DFT results

RaSrAs6 (space group Cm); r2SCAN+rVV10; ε2^inter(3 eV): 12; ε2^inter(5 eV): 10
SrCeI4 (space group C2/c); r2SCAN+U; elastic constant C44: 10.6 GPa; elastic constant C55: 13.3 GPa; elastic constant C66: 6.6 GPa; elastic constant C15: 1.6 GPa; elastic constant C25: 2.0 GPa; elastic constant C35: 0.0 GPa
NiF3 (space group P2/m); r2SCAN+U+rVV10 shifted to the HSE06 gap; n(0): 1.45; ε∞: 2.10; real part of the complex refractive index at 589 nm: 1.46; zero-frequency electronic birefringence Δn(0): 0.134; birefringence at 589 nm: 0.139; Abbe number: 74
ordered Hf0.5Zr0.5Cu3 (space group R-3); r²SCAN; N(EF) with SOC: 0.68 per eV per atom; SOC-corrected cohesive energy: 4.47 eV per atom
BaEu2(PO4)2 (space group R-3m); r2SCAN shifted to the HSE06 gap; absorption threshold for vertical transitions at α = 1 μm⁻¹: 3.79 eV; calculated excess of the optical onset over the energy gap: 0.02 eV; absorption threshold for vertical transitions at α = 10 μm⁻¹: 4.08 eV; optical absorption coefficient for vertical transitions at a wavelength of 589 nm: 0.00 per μm; ideal solar cell efficiency for a 0.5 μm thick absorber with direct absorption only: 0.3 %
CaTaO2N (space group I4/mcm); r²SCAN; density of states effective mass for electrons: 2.0 m_0; NC (300 K): 7.1e+19 cm⁻³; energy separation between the two lowest conduction bands: 0.33 eV; hole effective mass mh*: 0.42 m_0; valence band DOS mass: 1.2 m_0; NV (300 K): 3.5e+19 cm⁻³
GeBSe4 (space group I41/a); r2SCAN+rVV10; ε1 at 633 nm: 5.2; dielectric loss factor ε″ at 633 nm wavelength: 1.4
AgBiO2 (space group P21/m); r2SCAN with spin–orbit coupling; spin-splitting energy ΔE (VB): 0.00 meV; k-linear spin-splitting coefficient of the valence band: 0.00 eV Å; spin splitting of the conduction band: 0.00 meV; coefficient α of the linear-in-k spin splitting in the conduction band: 0.00 eV Å
Sr2CaPt2 (space group P4/mbm); r²SCAN; shear modulus G: 26.4 GPa; tensile modulus: 67.4 GPa; Poisson's ratio (μ): 0.28; ρ: 7.34 g/cm³; hydrostatic bulk modulus: 50.7 GPa; universal anisotropy index A^U: 0.23
Hg3NbF6 (space group P-31m); r2SCAN+rVV10; partial DOS of Hg 5d states at EF per eV and Hg atom: 0.011; partial DOS of Nb 4d states at EF per eV and Nb atom: 0.009; partial DOS of F 2p states at EF per eV and F atom: 0.002
KSF5 (space group Cc); r²SCAN; dNN(S–F): 1.59 Å; dNN(K–F): 2.69 Å
Zr3SnC (space group Cmcm); r²SCAN; N(EF) with SOC: 0.49 per eV per atom
C14H6N4O7 (space group P21); r2SCAN+rVV10 shifted to the HSE06 gap; real part of the refractive index at 589 nm with the electric field 35° off the a axis: 1.79; index of refraction along b at a wavelength of 589 nm: 2.04; index of refraction at 589 nm for light polarized 44° from the c-axis: 2.26
GaHTe (space group Cm); r2SCAN+rVV10; mean atomic volume: 26 A^3/atom
Ni4RuAl5 (space group P4/mmm); r²SCAN; mean atomic volume: 12 A^3/atom
Ba2Ru7O18 (space group P-1); r²SCAN; effective mass of electrons: 5.60 m_0
TaRuB (space group Pmma); r²SCAN; elastic constant C44: 216 GPa; elastic constant C55: 195 GPa; elastic constant C66: 204 GPa
ordered LiBr0.8Cl0.2 (space group P3m1); r²SCAN; mean net atomic charge of Li from Bader analysis: 0.90 e; mean net atomic charge of Br from Bader analysis: -0.90 e; mean net atomic charge of Cl from Bader analysis: -0.91 e
Ce4PaS10 (space group I4/m); r²SCAN; formation energy from the elements: -2.1 eV per atom
Hf3Ni2Ir (space group Cmmm); r²SCAN; 5d-projected electron count per Hf site in the occupied bands: 3.1; EF-referenced center of mass of the occupied Hf 5d partial DOS: -3.00 eV; 3d-projected electron count per Ni site in the occupied bands: 8.8; EF-referenced center of mass of the occupied Ni 3d partial DOS: -2.31 eV; 5d-projected electron count per Ir site in the occupied bands: 7.9; EF-referenced center of mass of the occupied Ir 5d partial DOS: -3.83 eV
AgSbSe2 (space group Cm); r2SCAN+rVV10; EF-referenced center of mass of the occupied Se 4p partial DOS: -3.32 eV
Y6As2Te3S (space group C2/m); r2SCAN+rVV10; mean net atomic charge of Y from Bader analysis: 1.70 e; mean net atomic charge of As from Bader analysis: -2.03 e; mean net atomic charge of Te from Bader analysis: -1.44 e; mean net atomic charge of S from Bader analysis: -1.83 e
EuPd2Al3 (space group P6/mmm); r²SCAN; mean net atomic charge of Eu from Bader analysis: 1.33 e; mean net atomic charge of Pd from Bader analysis: -2.30 e; mean net atomic charge of Al from Bader analysis: 1.09 e
Sc5AuZn4 (space group P4/mmm); r²SCAN; ε1 at 633 nm: 0.18; dielectric loss factor ε″ at 633 nm wavelength: 15